SnAlAg$_{3}$ [P2$_{1}$/m] / DFT (r2SCAN) / imaginary dielectric function ε$_{2}$ (interband only) at 3 eV: 11 / imaginary dielectric function ε$_{2}$ (interband only) at 5 eV: 3.3
Mg5Hf3 [P4/mmm] / DFT (r2SCAN) / optical reflectivity R at 450 nm: 75 % / optical reflectivity R at 550 nm: 77 % / optical reflectivity R at 633 nm: 79 % / optical reflectivity R at 650 nm: 80 %
Sr$_{2}$AgLiBr$_{6}$ [R3] / hybrid DFT (HSE06) / calculated direct band gap: 4.48 eV / calculated band gap with SOC: 4.46 eV
FeAg$_{4}$F$_{8}$ [C2/m] / r2SCAN+U / N(E$_{F}$): 0.20 per eV per atom
Cs$_{2}$Co(SO$_{4}$)$_{2}$·6H$_{2}$O Tutton's salt / r2SCAN+U / V$_{zz}$ at the Cs nucleus: 3.25 ×10²¹ V/m² / EFG asymmetry parameter η at the Cs site: 0.80 / Cs quadrupolar coupling constant C$_{Q}$ (absolute value): 0.270 MHz / highest nuclear quadrupole resonance frequency of cesium: 0.054 MHz / V$_{zz}$ at the Co nucleus: 10.4 ×10²¹ V/m² / EFG asymmetry parameter η at the Co site: 0.25
AuPdCa$_{4}$ [P4/mmm] / DFT (r2SCAN) / Re ε$_{r}$ at 633 nm wavelength: -14 / imaginary relative permittivity (2nk) at 633 nm: 14
CS$_{14}$ [R$\bar{3}$m] / r2SCAN+rVV10 / enthalpy of formation: 0.07 eV atom⁻¹
Ir$_{3}$Ag$_{2}$O$_{8}$ [C2/m] / DFT (r2SCAN) / C$_{46}$: -11.3 GPa